Computed values

hybrid DFT (HSE06) gives the (10-2) facet of Y4Zr3O12 (P1) (outermost layer 2 O, subsurface 4 O, from the bulk band edges) an electron affinity of 1.4 eV.

DFT (r2SCAN) gives hole self-trapping in ordered Ge0.3125Si0.6875 (P1) (remark: no self-trapped carrier was found) a trapping energy of 0.00 eV.

DFT (r2SCAN) gives P interstitial migration in θ-Al2O3 (5+ charge state) (remark: r2SCAN's barrier changed by +0.41 eV from the smaller supercell to the larger, so it may not be converged in the cell's size; In r2SCAN a form with the displaced host atom further from the guest, or the host further rearranged, lies up to 0.6 eV below the lowest compact form; this method missed its lab check) a migration barrier (along [0 1 0]) of 2.92 eV.

r2SCAN+rVV10 predicts that the (01-1) facet of CuSeO4·5H2O (P-1) (outermost layer O (out of O2H), subsurface H, OH, OH (out of O2H) and OH, from the bulk band edges) has an ionization potential of 6.6 eV.

DFT (r2SCAN) gives the (010) facet of ordered AgTe0.5S1.5 (Cc) (outermost layer S, subsurface Ag) an outer atoms move out from slab middle (S) of 0.01 Å.

DFT (r2SCAN) predicts that the (110) surface of Sc2VO4(AsO4) (I-4m2) (ending in 2 O over ScAs and, on the other side, ending in 2 O over ScV) has a mean surface energy of 0.92 J/m², a filled surface states above valence top of 0.24 eV and a mean tensile surface stress averaged over directions of 2.4 N/m.

DD-RSH-CAM gives the V(Se) defect in chalcopyrite AgAlSe2 a transition level above valence band (+2/0) of 1.34 eV, a transition level below conduction band (+2/0) of 1.58 eV, a transition level above valence band (0/-1) of 2.36 eV, a transition level below conduction band (0/-1) of 0.55 eV, a transition level above valence band (-1/-2) of 2.90 eV and a transition level below conduction band (-1/-2) of 0.01 eV.

DD-RSH-CAM predicts that F on O's site in TeO2 (Fdd2) (remark: further charges may be stable) has a transition level above valence band (+1/-1) of 3.47 eV and a transition level below conduction band (+1/-1) of 2.02 eV.

r2SCAN+rVV10 gives electron self-trapping in C13H11ClCuN3 (Cmc2_1) (remark: no self-trapped carrier was found) a trapping energy of 0.00 eV.

r2SCAN+rVV10 gives the (001) facet of chalcopyrite ZnSiSb2 (outermost layer half a layer of Sb, subsurface ZnSi) a calculated gap at face of 0.44 eV.

r2SCAN with HSE06 band edges predicts that the O(i) defect in Ag2W2O7 (P-1) has a unpaired electrons (charge +1) of 1, a unpaired electrons (charge 0) of 2, a unpaired electrons (charge -1) of 1 and a unpaired electrons (charge -2) of 0.00.

hybrid DFT (HSE06) predicts that the Al(Ti)–F(O) pair in rutile TiO2 (remark: sensitive to the host's soft mode) has a transition level above valence band (+1/0) of 0.30 eV, a transition level below conduction band (+1/0) of 3.08 eV, a transition level above valence band (0/-1) of 3.15 eV and a transition level below conduction band (0/-1) of 0.24 eV.

DFT (r2SCAN) gives the (110) facet of half-Heusler MgCuSb (outermost layer MgCuSb, subsurface MgCuSb) a work function of 3.9 eV.

DFT (r2SCAN) predicts that the (0001) facet of Sc3ZrAl8 (R3m) (outermost layer 3 Al, subsurface Zr) has a work function of 4.2 eV.

DFT (r2SCAN) gives the (01-12) facet of ZnGeAsP (R3m) (outermost layer AsP, subsurface Ge) a work function of 5.8 eV.

r2SCAN+U predicts that the (100) facet of Sr3Fe2WO9 (C2/m) (outermost layer O, subsurface O) has a moment within spheres of topmost atoms (Fe) of 3.61 μB.